Computed values

Formula & Space group & Theory & Largest magnitude of the magnetisation integrated over one Fe-centred atomic sphere [μ_B] & Largest magnitude of the magnetisation integrated over one O-centred atomic sphere [μ_B] \\
\hline
LiFeSiO4 & Pc & HSE06 hybrid DFT & 3.86 & 0.14 \\